First-principles data

Task: estimate the DFT-r2SCAN result for U<sub>2</sub>TiC<sub>2</sub> (C2) (remark: the magnetic order is undecided).
Answer: magnetic moment 0.0 μ_B/atom

Task: estimate the r²SCAN+rVV10 result for BiGa<sub>3</sub>O<sub>6</sub> (P2<sub>1</sub>/c).
Answer: magnetic moment 0.0 μ_B/atom

Q: What does DFT-r2SCAN give for BaPdSn (P2<sub>1</sub>/c)?
A: The magnetic moment is 0.0 μ_B/atom.

Q: What does r²SCAN+rVV10 give for Ag<sub>3</sub>ScZrTe<sub>5</sub> (Cm)?
A: The magnetic moment is 0.0 μ_B/atom.